Calculated properties

Formula; Space group; Method; Result
NaBaPtH3; P63/mmc; r²SCAN; "electron density of states mass 0.65 m_e; effective density of conduction states at 300 K 1.3e+19 per cm³; distance to the next conduction band 0.41 eV; hole mass 0.90 m_e; hole density of states mass 1.9 m_e; effective density of valence states at 300 K 6.6e+19 per cm³"
AsCrO4; Pnma; r2SCAN+U; "electron density of states mass 1.7 m_e; effective density of conduction states at 300 K 5.6e+19 per cm³; distance to the next conduction band of its spin 0.00 eV; distance to the conduction bottom of the other spin 0.62 eV; hole mass 4.7 m_e; hole density of states mass 3.8 m_e"
K2O4SnTi; Pmmn; r²SCAN; "electron density of states mass 3.8 m_e; effective density of conduction states at 300 K 1.8e+20 per cm³; distance to the next conduction band 0.00 eV; hole mass 1.7 m_e; hole density of states mass 2.0 m_e; effective density of valence states at 300 K 6.9e+19 per cm³"
GaInMgTe4; I-4; r2SCAN+rVV10; "electron density of states mass 0.54 m_e; effective density of conduction states at 300 K 9.8e+18 per cm³; distance to the next conduction band 0.08 eV; hole mass 0.70 m_e; hole density of states mass 2.2 m_e; effective density of valence states at 300 K 8e+19 per cm³"
Ag3Br2Cl3; Cm; r2SCAN+rVV10; "electron density of states mass 2.1 m_e; effective density of conduction states at 300 K 7.8e+19 per cm³; distance to the next conduction band 0.03 eV; hole mass 1.6 m_e; hole density of states mass 4.7 m_e; effective density of valence states at 300 K 2.6e+20 per cm³"
As3Cl11; Cm; r2SCAN+rVV10; "electron density of states mass 24 m_e; effective density of conduction states at 300 K 3e+21 per cm³; distance to the next conduction band 1.30 eV; hole mass 3.9 m_e; hole density of states mass 5.4 m_e; effective density of valence states at 300 K 3.1e+20 per cm³"
Br6Cs2Th; P-3m1; r2SCAN+rVV10; "electron density of states mass 18 m_e; effective density of conduction states at 300 K 1.9e+21 per cm³; distance to the next conduction band 0.09 eV; hole mass 2.4 m_e; hole density of states mass 4.8 m_e; effective density of valence states at 300 K 2.6e+20 per cm³"
huntite-type B4Fe3GdO12; -; r2SCAN+U; "electron density of states mass 20 m_e; effective density of conduction states at 300 K 2.3e+21 per cm³; distance to the next conduction band of its spin 0.00 eV; hole mass 3.4 m_e; hole density of states mass 3.4 m_e; effective density of valence states at 300 K 1.5e+20 per cm³"
GeO2RbSTl; P-1; r²SCAN; "electron density of states mass 3.2 m_e; effective density of conduction states at 300 K 1.5e+20 per cm³; distance to the next conduction band 0.28 eV; hole mass 0.70 m_e; hole density of states mass 3.0 m_e; effective density of valence states at 300 K 1.3e+20 per cm³"
KNd(SO4)2·H2O; P21/c; r²SCAN; "electron density of states mass 0.73 m_e; effective density of conduction states at 300 K 1.6e+19 per cm³; distance to the next conduction band 0.23 eV; hole mass 18 m_e; hole density of states mass 12 m_e; effective density of valence states at 300 K 1e+21 per cm³"
Ba2N6P2Th; R-3m; r²SCAN; "electron density of states mass 0.86 m_e; effective density of conduction states at 300 K 2e+19 per cm³; distance to the next conduction band 0.03 eV; hole mass 0.92 m_e; hole density of states mass 1.1 m_e; effective density of valence states at 300 K 2.9e+19 per cm³"
F5Sb; I4/m; r2SCAN+rVV10; "electron density of states mass 0.82 m_e; effective density of conduction states at 300 K 1.9e+19 per cm³; hole mass 16 m_e; hole density of states mass 26 m_e; effective density of valence states at 300 K 3.4e+21 per cm³; distance to the next valence band 0.22 eV"
C11H7N5; Cc; r2SCAN+rVV10; "electron density of states mass 6.3 m_e; effective density of conduction states at 300 K 3.9e+20 per cm³; distance to the next conduction band 0.05 eV; hole mass 3.8 m_e; hole density of states mass 5.9 m_e; effective density of valence states at 300 K 3.6e+20 per cm³"
Ba3S5Zr; I4/mcm; r2SCAN+rVV10; "electron density of states mass 2.8 m_e; effective density of conduction states at 300 K 1.2e+20 per cm³; distance to the next conduction band 0.19 eV; hole mass 0.82 m_e; hole density of states mass 0.99 m_e; effective density of valence states at 300 K 2.5e+19 per cm³"
NbO2; P21/c; r²SCAN; "electron density of states mass 1.3 m_e; effective density of conduction states at 300 K 3.9e+19 per cm³; distance to the next conduction band 0.00 eV; hole mass 2.3 m_e; hole density of states mass 2.8 m_e; effective density of valence states at 300 K 1.2e+20 per cm³"
DyK2S4Tb; P2/m; r2SCAN+rVV10; "electron density of states mass 1.3 m_e; effective density of conduction states at 300 K 3.6e+19 per cm³; distance to the next conduction band 0.00 eV; hole mass 0.84 m_e; hole density of states mass 1.6 m_e; effective density of valence states at 300 K 5.3e+19 per cm³"
Er3GaNiS7; P63; r²SCAN; "electron density of states mass 6.7 m_e; effective density of conduction states at 300 K 4.4e+20 per cm³; distance to the next conduction band of its spin 0.00 eV; hole mass 2.2 m_e; hole density of states mass 6.1 m_e; effective density of valence states at 300 K 3.8e+20 per cm³"
LaNbO4; I41/amd; r²SCAN; "electron density of states mass 1.2 m_e; effective density of conduction states at 300 K 3.2e+19 per cm³; distance to the next conduction band 0.24 eV; hole mass 2.1 m_e; hole density of states mass 7.7 m_e; effective density of valence states at 300 K 5.4e+20 per cm³"
Al2F7Fr; P2/m; r²SCAN; "electron density of states mass 0.47 m_e; effective density of conduction states at 300 K 8.2e+18 per cm³; distance to the next conduction band 1.41 eV; hole mass 9.6 m_e; hole density of states mass 10 m_e; effective density of valence states at 300 K 8e+20 per cm³"
CsPbMn2Cl8; P-3; r2SCAN+U+rVV10; "electron density of states mass 0.94 m_e; effective density of conduction states at 300 K 2.3e+19 per cm³; distance to the next conduction band of its spin 4.67 eV; distance to the conduction bottom of the other spin 4.00 eV; hole mass 6.3 m_e; hole density of states mass 5.9 m_e"
ClGaP; R-3m; r2SCAN+rVV10; "electron density of states mass 0.73 m_e; effective density of conduction states at 300 K 1.6e+19 per cm³; distance to the next conduction band 1.06 eV; hole mass 0.78 m_e; hole density of states mass 1.9 m_e; effective density of valence states at 300 K 6.4e+19 per cm³"
C18H24Cl2N4O2; P-1; r2SCAN+rVV10; "electron density of states mass 6.2 m_e; effective density of conduction states at 300 K 3.9e+20 per cm³; distance to the next conduction band 0.26 eV; hole mass 8.1 m_e; hole density of states mass 7.9 m_e; effective density of valence states at 300 K 5.6e+20 per cm³"
O4ScW; Cmmm; r2SCAN+U; "electron density of states mass 3.0 m_e; effective density of conduction states at 300 K 1.3e+20 per cm³; distance to the next conduction band of its spin 0.00 eV; hole mass 1.6 m_e; hole density of states mass 9.9 m_e; effective density of valence states at 300 K 7.8e+20 per cm³"
Dy3CoAlS7; P63; r²SCAN; "electron density of states mass 4.2 m_e; effective density of conduction states at 300 K 2.2e+20 per cm³; distance to the next conduction band of its spin 0.49 eV; hole mass 4.8 m_e; hole density of states mass 4.5 m_e; effective density of valence states at 300 K 2.4e+20 per cm³"
FO5V3; Pm; r2SCAN+U; "electron density of states mass 2.6 m_e; effective density of conduction states at 300 K 1.1e+20 per cm³; distance to the next conduction band of its spin 0.04 eV; distance to the conduction bottom of the other spin 1.02 eV; hole mass 3.3 m_e; hole density of states mass 3.6 m_e"
Cl5Dy3S2; Pnma; r²SCAN; "electron density of states mass 4.3 m_e; effective density of conduction states at 300 K 2.3e+20 per cm³; distance to the next conduction band 0.00 eV; hole mass 1.2 m_e; hole density of states mass 2.6 m_e; effective density of valence states at 300 K 1e+20 per cm³"
CdLi2O4Pb; I-42m; r²SCAN; "electron density of states mass 0.25 m_e; effective density of conduction states at 300 K 3.2e+18 per cm³; hole mass 3.2 m_e; hole density of states mass 15 m_e; effective density of valence states at 300 K 1.4e+21 per cm³; distance to the next valence band 0.01 eV"
LiScPo2; P-3m1; r2SCAN+rVV10; "electron density of states mass 2.0 m_e; effective density of conduction states at 300 K 7.2e+19 per cm³; distance to the next conduction band 1.17 eV; hole mass 0.28 m_e; hole density of states mass 1.0 m_e; effective density of valence states at 300 K 2.6e+19 per cm³"
H6LiNa2Rh; P-3m1; r²SCAN; "electron density of states mass 1.3 m_e; effective density of conduction states at 300 K 3.6e+19 per cm³; distance to the next conduction band 1.37 eV; hole mass 6.2 m_e; hole density of states mass 14 m_e; effective density of valence states at 300 K 1.3e+21 per cm³"
C2H7N4SBr; P-1; r2SCAN+rVV10; "electron density of states mass 6.8 m_e; effective density of conduction states at 300 K 4.4e+20 per cm³; distance to the next conduction band 0.07 eV; hole mass 3.6 m_e; hole density of states mass 3.6 m_e; effective density of valence states at 300 K 1.7e+20 per cm³"
F4PuRb; Pnma; r²SCAN; "electron density of states mass 45 m_e; effective density of conduction states at 300 K 7.5e+21 per cm³; distance to the next conduction band of its spin 0.00 eV; hole density of states mass 36 m_e; effective density of valence states at 300 K 5.4e+21 per cm³; distance to the next valence band of its spin 0.00 eV"
orthorhombic Cr2Mo3O12; -; r2SCAN+U; "electron density of states mass 8.2 m_e; effective density of conduction states at 300 K 5.9e+20 per cm³; distance to the next conduction band of its spin 0.00 eV; hole mass 39 m_e; hole density of states mass 16 m_e; effective density of valence states at 300 K 1.6e+21 per cm³"